According to HSE06, B on Ga's site next to interstitial H in wurtzite GaN (P63mc) (in its lowest form at each charge) (remark: not checked against measurements) has a formation energy change ΔE$_{form}$ at the VBM for defect charge +1 and a -1.5% hydrostatic change in cell volume of -91 meV, a formation energy change ΔE$_{form}$ at the VBM for defect charge +1 and a +1.5% hydrostatic change in cell volume of 84 meV, a ΔE$_{form}$ (-2% biaxial strain, (001) plane, q = +1, E$_{F}$ at VBM) of -36 meV, a ΔE$_{form}$ (+2% biaxial strain, (001) plane, q = +1, E$_{F}$ at VBM) of 113 meV, a formation energy at -1% strain under [100] uniaxial stress relative to the unstrained crystal, charge state +1, energetically most favourable orientation, Fermi level at the valence band maximum of -49 meV and a formation energy at +1% strain under [100] uniaxial stress relative to the unstrained crystal, charge state +1, energetically most favourable orientation, Fermi level at the valence band maximum of -9 meV.
At the HSE06 level, the $\mathrm{V_{C}}$ defect in 3C-SiC (F$\bar{4}$3m) (most stable configuration of each charge state) (remark: not checked against measurements) shows a formation energy change ΔE$_{form}$ at the VBM for defect charge +1 and a -1.5% hydrostatic change in cell volume of -36 meV, a formation energy change ΔE$_{form}$ at the VBM for defect charge +1 and a +1.5% hydrostatic change in cell volume of 24 meV, a change in defect formation energy at -2% biaxial strain in the (001) plane, most favorable orientation, charge state +1, Fermi level at the VBM of -287 meV, a change in defect formation energy at +2% biaxial strain in the (001) plane, most favorable orientation, charge state +1, Fermi level at the VBM of 53 meV, a formation energy at -1% strain under [110] uniaxial stress relative to the unstrained crystal, charge state +1, energetically most favourable orientation, Fermi level at the valence band maximum of -21 meV and a formation energy at +1% strain under [110] uniaxial stress relative to the unstrained crystal, charge state +1, energetically most favourable orientation, Fermi level at the valence band maximum of 10 meV.
According to HSE06, the $\mathrm{B_{Si}}$ defect in c-Si (most stable configuration of each charge state) has a formation energy change ΔE$_{form}$ at the VBM for defect charge -1 and a -1.5% hydrostatic change in cell volume of -172 meV, a formation energy change ΔE$_{form}$ at the VBM for defect charge -1 and a +1.5% hydrostatic change in cell volume of 164 meV, a ΔE$_{form}$ (-2% biaxial strain, (001) plane, q = -1, E$_{F}$ at VBM) of -386 meV, a ΔE$_{form}$ (+2% biaxial strain, (001) plane, q = -1, E$_{F}$ at VBM) of 105 meV, a change in defect formation energy at -1% strain under uniaxial stress along [110], charge state -1, Fermi level at the VBM of -140 meV and a change in defect formation energy at +1% strain under uniaxial stress along [110], charge state -1, Fermi level at the VBM of 26 meV.
At the HSE06 level, a $\mathrm{V_{O}}$-$\mathrm{Ti_{Hf}}$ pair in polar orthorhombic HfO$_{2}$ (Pca2$_{1}$) (most stable configuration of each charge state) (remark: the supercell may bias an open shell's anisotropy; not checked against measurements) shows a formation energy change ΔE$_{form}$ at the VBM for defect charge -1 and a -1.5% hydrostatic change in cell volume of -56 meV, a formation energy change ΔE$_{form}$ at the VBM for defect charge -1 and a +1.5% hydrostatic change in cell volume of 42 meV, a ΔE$_{form}$ (-2% biaxial strain, (001) plane, q = -1, E$_{F}$ at VBM) of -142 meV, a ΔE$_{form}$ (+2% biaxial strain, (001) plane, q = -1, E$_{F}$ at VBM) of -11 meV, a change in defect formation energy at -1% strain under uniaxial stress along [100], charge state -1, Fermi level at the VBM of -28 meV and a change in defect formation energy at +1% strain under uniaxial stress along [100], charge state -1, Fermi level at the VBM of 13 meV.
At the HSE06 level, the $\mathrm{K_{Al}}$ defect in wurtzite AlN (most stable configuration of each charge state) (remark: not checked against measurements) shows a formation energy change ΔE$_{form}$ at the VBM for defect charge -2 and a -1.5% hydrostatic change in cell volume of 343 meV, a formation energy change ΔE$_{form}$ at the VBM for defect charge -2 and a +1.5% hydrostatic change in cell volume of -340 meV, a ΔE$_{form}$ (-2% biaxial strain, (001) plane, q = -2, E$_{F}$ at VBM) of 1054 meV, a ΔE$_{form}$ (+2% biaxial strain, (001) plane, q = -2, E$_{F}$ at VBM) of -1156 meV, a formation energy at -1% strain under [100] uniaxial stress relative to the unstrained crystal, charge state -2, energetically most favourable orientation, Fermi level at the valence band maximum of 200 meV and a formation energy at +1% strain under [100] uniaxial stress relative to the unstrained crystal, charge state -2, energetically most favourable orientation, Fermi level at the valence band maximum of -209 meV.
According to HSE06, a $\mathrm{H_{i}}$-$\mathrm{Si_{Hf}}$ pair in ZrHfO$_{4}$ (Pc) (ordered alloy, lowest-energy configuration for each charge state) (remark: not checked against measurements) has a formation energy change ΔE$_{form}$ at the VBM for defect charge +1 and a -1.5% hydrostatic change in cell volume of -31 meV, a formation energy change ΔE$_{form}$ at the VBM for defect charge +1 and a +1.5% hydrostatic change in cell volume of 4 meV, a ΔE$_{form}$ (-2% biaxial strain, (001) plane, q = +1, E$_{F}$ at VBM) of -92 meV, a ΔE$_{form}$ (+2% biaxial strain, (001) plane, q = +1, E$_{F}$ at VBM) of -117 meV, a change in defect formation energy at -1% strain under uniaxial stress along [100], charge state +1, Fermi level at the VBM of 102 meV and a change in defect formation energy at +1% strain under uniaxial stress along [100], charge state +1, Fermi level at the VBM of -127 meV.
According to HSE06, the $\mathrm{Ge_{Zr}}$ defect in monoclinic ZrO$_{2}$ (P2$_{1}$/c) (most stable configuration of each charge state) (remark: not checked against measurements) has a hydrostatic strain-induced shift in formation energy for charge state q = 0 at ΔV/V = -1.5% of -69 meV, a hydrostatic strain-induced shift in formation energy for charge state q = 0 at ΔV/V = +1.5% of 56 meV, a formation energy at -2% (001) biaxial strain relative to the unstrained crystal, q = 0 of -434 meV, a formation energy at +2% (001) biaxial strain relative to the unstrained crystal, q = 0 of 273 meV, a change in defect formation energy at -1% strain under uniaxial stress along [100], charge state 0 of -31 meV and a change in defect formation energy at +1% strain under uniaxial stress along [100], charge state 0 of 34 meV.